Simulation summary

According to r²SCAN+rVV10, C6H11N7O4 (space group P-1) has an elastic constant (C24) of -3.4 GPa, an elastic constant (C25) of 1.2 GPa, an elastic constant (C26) of -7.6 GPa, an elastic constant (C34) of 4.8 GPa, an elastic constant (C35) of 7.1 GPa and an elastic constant (C36) of -7.1 GPa.